r²SCAN run on Li3AgHg [C2/c, No. 15] finished: electronic density of states N(EF) with SO coupling = 0.31 per eV per atom
r2SCAN+U run on KFeP2O7 [P21/c] finished: dNN(P–O) = 1.50 Å, dNN(Fe–O) = 1.95 Å, dNN(K–O) = 2.74 Å
r²SCAN run on Rh3Ir4Pt2 [C2/m] finished: real relative permittivity (n² − k²) at 633 nm = -29, imaginary part of the relative permittivity at 633 nm = 35
HSE run on RbLiTb2S4 [Cmcm] (remark: 4f levels left out) finished: calculated Eg (direct) = 2.86 eV
r²SCAN run on Nb2PtGa [P21/m, No. 11] finished: C11 = 227 GPa, C12 = 152 GPa, C13 = 171 GPa, C22 = 325 GPa, C23 = 151 GPa, C33 = 286 GPa
r2SCAN+rVV10 run on KCuSbBr6 [C2, No. 5] finished: distance to the convex hull = 60 meV per atom, E_coh per atom = 2.69 eV/atom, density ρ = 3.97 g cm⁻³, E_form (SOC) = -0.829 eV/atom
r²SCAN run on YIr2GeSi [P4/nmm, No. 129] finished: number of electrons in occupied 4d states per Y atom = 2.0, DOS-weighted average of E − EF over occupied Y 4d states = -2.95 eV, number of electrons in occupied 5d states per Ir atom = 8.1, DOS-weighted average of E − EF over occupied Ir 5d states = -3.38 eV, number of electrons in occupied 4s states per Ge atom = 1.3, DOS-weighted average of E − EF over occupied Ge 4s states = -9.65 eV
r2SCAN+rVV10 run on AgSnTeSe [R-3m] finished: reflectance dip wavelength = 420 nm, dip reflectivity R_dip = 37 %
r2SCAN+U run on orthorhombic VO(SO4) finished: electron effective mass me* along the a direction = 0.95 mₑ, electron effective mass along b = 1.6 mₑ, electron effective mass along [001] = 34 mₑ
HSE run on NaH3Se2O6 [P21/c, No. 14] finished: calculated energy band gap = 5.81 eV [measured: optical gap 4.9 eV (single crystal, 298 K, approximate value, optical absorption edge)]
r²SCAN run on Y5Ir2Ge [I4/mcm, No. 140] finished: mean Bader effective charge QB of Y = 1.47 e, mean Bader effective charge QB of Ir = -2.48 e, mean Bader effective charge QB of Ge = -2.31 e
r²SCAN run on CaPd4Zn2In [R-3m] finished: absorptive part of the interband relative permittivity at 3 eV = 7.9, absorptive part of the interband relative permittivity at 5 eV = 5.5
r²SCAN run on Y2IrAu3Al4 [P-4m2, No. 115] finished: bandwidth of hyperbolic dispersion = 0.00 eV, mean imaginary dielectric constant ε₂ due to interband transitions at wavelengths of 800 to 2500 nm = 37
r2SCAN shifted to the HSE06 gap run on MgS [P63mc, No. 186] finished: long-wavelength limit of the optical refractive index n∞ = 1.97, high-frequency relative permittivity = 3.87, n(589 nm) = 2.02, double refraction at long wavelengths = 0.005, Δn at 589 nm = 0.006, Vd = 25 [measured: MgS (Fm-3m): refractive index 2.271 (at 589 nm, 298 K); MgS (rock-salt, Fm-3m): electronic permittivity 5.11]
r²SCAN run on Na2SbF5 [P212121, No. 19] finished: linear pressure coefficient of Eg = -7.5 meV/GPa, calculated hydrostatic deformation potential of the gap (dE_g/dlnV) = 0.16 eV, calculated change in the smallest direct energy gap per unit volumetric strain = 0.21 eV, incompressibility K = 21.1 GPa
r²SCAN run on LaNi4P3 [P4/mmm, No. 123] finished: number of electrons in occupied 5d states per La atom = 2.2, DOS-weighted average of E − EF over occupied La 5d states = -3.19 eV, number of electrons in occupied 4f states per La atom = 0.2, DOS-weighted average of E − EF over occupied La 4f states = -1.94 eV, number of electrons in occupied 3d states per Ni atom = 8.8, DOS-weighted average of E − EF over occupied Ni 3d states = -2.50 eV